{"compound": "wurtzite AlN with La on 33.3% of the cation sites", "system": "(0001) film at +2% biaxial strain, one quasi-random Al32La16N48 cell, single domain", "method": "LDA", "remark": "not checked against measurements", "e33 [C/m2]": 1.56, "e31 [C/m2]": -0.80, "e15 [C/m2]": -0.71, "e31,f piezoelectric coefficient of a substrate-clamped film [C/m2]": -1.51}
{"compound": "monoclinic Hf0.5Zr0.5O2 (P21/c)", "system": "clamped to the polar phase's (011) plane at -1% biaxial strain, in its own lowest orientation, one quasi-random Hf16Zr16O64 cell", "method": "r²SCAN", "remark": "not checked against measurements", "εr^S (static, mean)": 22.8, "static permittivity normal to the film (at fixed strain, with its long axis at about 45° to the film's normal, its twofold axis in the film's plane and the normal within its acute angle)": 19.3, "ε∞ (mean)": 4.70, "lowest eigenvalue of the clamped static dielectric tensor": 16.6, "intermediate principal clamped static permittivity ε^S": 23.9, "largest principal low-frequency dielectric constant, clamped (fixed strain)": 27.8}
{"compound": "the reaction Ru(cyclo[C(CHCH3)CHCHCHCH])(EtCp)* → Ru(EtCp)* + cyclo[C(CHCH3)CHCHCHCH]* on Al-terminated RuAl(100)", "method": "harmonic transition-state theory on r2SCAN+rVV10//rev-vdW-DF2", "remark": "the same calculation in rev-vdW-DF2 missed its lab check on barriers; a bond is so stretched that an adsorbate may be little more than its pieces", "log10 kf(200 °C) in s⁻¹": 10.4, "log10 kf(300 °C) in s⁻¹": 10.8, "log10 kf(400 °C) in s⁻¹": 11.1}
{"compound": "NaCl-type AlN with Y substituting 25% of the cations", "system": "stress-free, one quasi-random Al36Y12N48 cell", "method": "LDA", "remark": "the same calculation in r2SCAN+rVV10 missed its lab check", "energy relative to the wurtzite phase [meV per formula unit]": 280.7}